First-principles data

According to HSE, a ThNiSi(110) slab (#109) (4.3 Å slab) has an electron affinity of 3.06 eV.
At the PET-MAD-S 1.6 (machine-learned potential) level, LiAgIn4Se6I2 (#1) shows a volume of 30.8 Å³/atom.
At the HSE level, a Sc4Au3Ge(10-10) slab (#166) (4.1 Å slab) shows a computed band gap of 0.00 eV.
At the GGA-PBEsol level, a LiNi2Si(110) slab (#225) (7.7 Å slab) shows a work function of 4.12 eV.
At the GGA-PBEsol level, a neutral O vacancy defect in Ba2ZrCrO6 (#139) (periodic cell with 30 atoms) shows a density of states within about 0.4 eV of the Fermi level of 0.295 states/eV per atom, a spin polarisation near the Fermi level of 99.50 %, a net spin moment of the cell of 8 μB and a largest spin moment on one atom of 2.157 μB.
At the OFR2 level, Be2Hg8Se6TeS3 (C2) (remark: doubtful: it includes the strain energy of another functional's geometry) shows an energy of mixing from BeHg4Se3Te2 and BeHg4Se3S2 in the Imm2 structure of 5.437 meV/atom.
At the GGA-PBEsol level, Zr substituting for Ti (site 5 of 5) in HfTi5C2N4 (#25) (1/20 substitution) shows a density of states within about 0.4 eV of the Fermi level of 0.340 states/eV per atom.
At the BEEF-vdW level, a Mo3Ge2Si4(110) slab (#139) (9.1 Å slab) shows a density of states within about 0.2 eV of the Fermi level of 0.502 states/eV per atom.